At the transition-state theory on rev-vdW-DF2//r2SCAN+rVV10 level, HfCl4 adsorbed on a full inhibitor layer of benzenethiol (bound by PhSH → C6H5* + S* + ½ H2; 2.0 per nm²), less one molecule per cell, on bare W(110) (1.48 nm² cell, gas at 10 Pa) (remark: not checked against measurements; with estimated vibrations) shows a log10 of the equilibrium fractional coverage by the intact molecule at 250 °C, ignoring reactions of 0.0.